First-principles data

compound, symmetry, case, method, remark, ³³S hfcc a_iso [MHz], ³³S anisotropic hf interaction constant b (A_parallel = a_iso + 2b) [MHz]
wurtzite ZnO, -, "sulfur-copper pair (S_O–Cu_Zn), charge +1, spin 1, about Cs symmetry, nucleus: S with 1 Cu at 2.24 Å and 3 Zn at 2.29 Å, part of the defect, 2.24 Å from the atom with the most spin", PBEsol on HSE06 geometries, another electronic state than HSE06's; the isotropic part lacks core polarization, 18.5, 13.9
monoclinic HfO2, P21/c, "zirconium-sulfur pair (Zr_Hf–S_O), charge +1, spin 1/2, on the O site with 3 Hf at a mean 2.08 Å, about C1 symmetry, nucleus: S with 2 O at 2.35 to 2.58 Å, 3 Hf at 2.43 to 2.78 Å and 1 Zr at 2.89 Å, part of the defect and with the most spin", PBEsol on HSE06 geometries, this charge is never the stable one; the isotropic part lacks core polarization, 25.9, 52.3